Computed values

Calculations on a substrate-free (001) film of beta-Ga₂O₃ (C2/m) made up of 6 cationic layers (indexed on a 12.2 × 3.0 × 5.8 Å cell, 2×1 cell, with 2 HCl taken up on each face per 37 Å² cell) with r2SCAN+rVV10 (remark: not checked against measurements) yield an average bond length in cation layer 1 from the surface (averaged over both surfaces) of 1.963 Å, an average bond length in cation layer 2 from the surface (averaged over both surfaces) of 1.931 Å and an average bond length in cation layer 3 from the surface (averaged over both surfaces) of 1.931 Å.
Calculations on a free-standing (011) film of 8 cation layers cut from polar orthorhombic (Pca21) ZrO2 (polar axis c, 1×2 cell, with 1 × (O²⁻ added on the positive face and O²⁻ taken off on the negative face) per 76 Å² cell) with r2SCAN+rVV10 (remark: not checked against measurements) yield a mean cation–anion bond length in cation layer 1 (numbered from the positively polarized face) of 2.082 Å, a mean cation–anion bond length in cation layer 2 (numbered from the positively polarized face) of 2.160 Å, a mean cation–anion bond length in cation layer 3 (numbered from the positively polarized face) of 2.162 Å, a mean cation–anion bond length in cation layer 4 (numbered from the positively polarized face) of 2.154 Å, a mean cation–anion bond length in cation layer 5 (numbered from the positively polarized face) of 2.148 Å and a mean cation–anion bond length in cation layer 6 (numbered from the positively polarized face) of 2.144 Å.
With r2SCAN+rVV10, we obtain for a substrate-free Hf₀.₅Zr₀.₅O₂ film 5 cation layers thick, cut parallel to the (1̄11) plane of the monoclinic P21/c crystal (Hf and Zr in alternate planes, with 3 NH3 taken up on each face per 44 Å² cell) (remark: not checked against measurements; sensitive to the arrangement of H) a mean cation–anion bond length in cation layer 1 (numbered from the higher-vacuum-level side) of 2.149 Å, a mean cation–anion bond length in cation layer 2 (numbered from the higher-vacuum-level side) of 2.133 Å, a mean cation–anion bond length in cation layer 3 (numbered from the higher-vacuum-level side) of 2.133 Å, a mean cation–anion bond length in cation layer 4 (numbered from the higher-vacuum-level side) of 2.133 Å and a mean cation–anion bond length in cation layer 5 (numbered from the higher-vacuum-level side) of 2.148 Å.
Calculations on the 2-cation-layer brookite TiO₂(010) slab in vacuum (indexed on a 9.2 × 5.4 × 5.1 Å cell, bare) with r2SCAN+rVV10 (remark: not checked against measurements; the film left that phase as it relaxed, and what it became depends on the search) yield an average bond length in cation layer 1 from the surface (averaged over both surfaces) of 1.886 Å.
Calculations on a freestanding AlN thin film with (110) surfaces and 9 cation layers derived from the Fm-3m rocksalt structure (bare) with r2SCAN+rVV10 (remark: not checked against measurements) yield an average bond length in cation layer 1 from the surface (averaged over both surfaces) of 1.958 Å, an average bond length in cation layer 2 from the surface (averaged over both surfaces) of 1.995 Å, an average bond length in cation layer 3 from the surface (averaged over both surfaces) of 2.017 Å, an average bond length in cation layer 4 from the surface (averaged over both surfaces) of 2.012 Å and an average bond length in cation layer 5 from the surface (averaged over both surfaces) of 2.016 Å.
Calculations on a free-standing α-Al₂O₃(112̄0) thin film (corundum, R3̄c, 6 cation layers) (indexed on a 4.8 × 4.8 × 13.0 Å cell, with 4 HF taken up on each face per 36 Å² cell) with r2SCAN+rVV10 (remark: not checked against measurements) yield an average bond length in cation layer 1 from the surface (averaged over both surfaces) of 1.858 Å, an average bond length in cation layer 2 from the surface (averaged over both surfaces) of 1.898 Å and an average bond length in cation layer 3 from the surface (averaged over both surfaces) of 1.898 Å.
With r2SCAN+rVV10, we obtain for a free-standing (100) film of 6 cation layers cut from antipolar orthorhombic (Pbca) HfO2 (indexed on a 10.0 × 5.2 × 5.0 Å cell, with 2 HF taken up on each face per 26 Å² cell) (remark: not checked against measurements) an average bond length in cation layer 1 from the surface (averaged over both surfaces) of 2.102 Å, an average bond length in cation layer 2 from the surface (averaged over both surfaces) of 2.133 Å and an average bond length in cation layer 3 from the surface (averaged over both surfaces) of 2.132 Å.
Calculations on a free-standing (0001) film of 8 cation layers cut from layered hexagonal (P63/mmc) GaN (indexed on a 3.3 × 3.3 × 4.7 Å cell, bare) with r2SCAN+rVV10 (remark: not checked against measurements) yield an average bond length in cation layer 1 from the surface (averaged over both surfaces) of 1.933 Å, an average bond length in cation layer 2 from the surface (averaged over both surfaces) of 1.943 Å, an average bond length in cation layer 3 from the surface (averaged over both surfaces) of 1.940 Å and an average bond length in cation layer 4 from the surface (averaged over both surfaces) of 1.940 Å.
Calculations on a free-standing (01-11) film of 6 cation layers cut from hexagonal (P-3m1) La2O3 (indexed on a 3.9 × 3.9 × 6.1 Å cell, 2×1 cell, with 5 H2O taken up on each face per 55 Å² cell) with r2SCAN+rVV10 (remark: not checked against measurements) yield an average bond length in cation layer 1 from the surface (averaged over both surfaces) of 2.498 Å, an average bond length in cation layer 2 from the surface (averaged over both surfaces) of 2.448 Å and an average bond length in cation layer 3 from the surface (averaged over both surfaces) of 2.450 Å.